A Cl_{Se} center in Cu2HgGeS2Se2 [C2] (1/8 substitution) was studied in r²SCAN+rVV10, where its M_tot per cell equals 0.985 μB and its highest spin magnetic moment among all atomic sites equals 0.170 μB.
The (10-10) surface of Zn3S2Se [P31m] (17.3 Å film) was studied in LDA, where its ionization energy equals 5.89 eV.
Within r²SCAN, the (110) face of MnFe3PtNi3 [P4mm] (3.7 Å thick) is found to have a density of states within about 0.2 eV of the Fermi energy of 0.748 states/eV per atom and a highest spin magnetic moment among all atomic sites of 4.165 μB.
Sc4Au3Cu [P4/mmm] was studied in N12, where its calculated band gap equals 0.00 eV.
The (110) face of MnCu2Ga [Fm-3m] (8.3 Å thick) was studied in GGA-PBEsol, where its density of states within about 0.2 eV of the Fermi energy equals 0.462 states/eV per atom and its highest spin magnetic moment among all atomic sites equals 3.915 μB.
A neutral Br vacancy (next to 2 Mg) in CsRb2MgBr5 [Immm] (36-atom cell, from the pure elements) was studied in GGA-PBEsol, where its E_f equals 3.82 eV.
Within r²SCAN, a C_{N} center (site 2 of 2) in Ga7N2P3As2 [P1] (1/4 substitution) (remark: doubtful) is found to have an energy of substitution of 1.72 eV.
SrCaZnPAs [Cmc2_1] was studied in r²SCAN, where its lattice parameter a equals 4.224 angstrom, its lattice parameter b equals 16.56 angstrom and its c-axis length equals 6.873 angstrom.
Within r²SCAN, HfZrGe2 [Pmc2_1] is found to have a lattice parameter a of 3.910 angstrom, a lattice parameter b of 5.370 angstrom and a c-axis length of 7.037 angstrom.
Within HSE06@PBE, a (001) film of MgZnO2 (~12 Å slab cut parallel to the {110} planes of the cubic parent structure) is found to have an ionization energy of 7.22 eV.
Within MS1, a vanadium-on-Ta substitution in Hf2TaS4Te2 [P3m1] (1/4 substitution) is found to have a density of states within about 0.4 eV of the Fermi energy of 0.385 states/eV per atom, a M_tot per cell of 0.006 μB and a highest spin magnetic moment among all atomic sites of 0.001 μB.
A neutral Ga-on-Zn antisite (4-fold site) in Sr2Pt4Zn3Ga [P-4m2] (30-atom cell, from the pure elements) was studied in HSE (remark: doubtful: it includes the strain energy of another functional's geometry), where its E_f equals -0.39 eV.
Within r²SCAN0, Na4Zn2TiSnS2Se6 [Cm] is found to have a calculated band gap of 2.54 eV.
Within r²SCANh, a S_{O} center (next to 1 Ta) in Ba3CaTa2O9 [P-3m1] (11.1% S doping) is found to have a calculated maximum bandgap in the neighbourhood of the Fermi energy of 3.599 eV and a calculated energy separation between the highest filled and lowest empty states of 3.599 eV.
Ti2WB2 [P4/mbm] was studied in r²SCAN, where its formation energy from the elements equals -0.69 eV per atom.
Within HSE, the (100) face of SrSnS2F [P4/nmm] (5.8 Å thick) is found to have a calculated band gap of 0.00 eV.
A B_{C} center in BaZnCO3F2 [P6_3/m] (16.7% B doping) was studied in r²SCAN+D3(BJ), where its M_tot per cell equals 1 μB and its highest spin magnetic moment among all atomic sites equals 0.197 μB.
A neutral Sn interstitial in HfSnS2Se2 [C2] (24-atom cell) was studied in GGA-PBEsol, where its density of states within about 0.4 eV of the Fermi energy equals 0.208 states/eV per atom.
LaAuGa6 [P4/mmm] was studied in r²SCAN, where its density of states within about 0.4 eV of the Fermi energy equals 0.263 states/eV per atom.
Ge substituting for Si in SrAgSi [P63/mmc] (1 in 8) was studied in r²SCAN, where its density of states within about 0.4 eV of the Fermi energy equals 0.682 states/eV per atom.
The (100) surface of Ca2Pd2Ge [C2/c] (9.4 Å film) was studied in GGA-PBEsol, where its density of states within about 0.2 eV of the Fermi energy equals 0.488 states/eV per atom.
TiNbO4 [Pmma] was studied in MACE-MPA-0 (machine-learned potential) (remark: without LO-TO splitting), where its ω_max(Γ) equals 643 cm^-1.
Within PET-OMat-S (machine-learned potential), Mn3Al9Si [P6_3/mmc] is found to have a formation energy from the elements of -0.30 eV per atom.
Within optB88-vdW, the (0001) face of hexagonal Ni3In (4.2 Å thick) is found to have a density of states within about 0.2 eV of the Fermi energy of 1.312 states/eV per atom, a spin polarization near EF of -65.28 % and a highest spin magnetic moment among all atomic sites of 0.408 μB.